Computed values

Q: What does r2SCAN+rVV10//rev-vdW-DF2 give for cyclo[C(CH(CH2)(CH3))CHCHC(CH3)CHCH](ads) → cyclo[C(C(CH2)(CH3))CHCHC(CH3)CHCH](ads) + H(ads) on Ru(10-15) (remark: the same calculation in rev-vdW-DF2 missed its lab check)?
A: The activation barrier from the adsorbed reactant is 0.36 eV.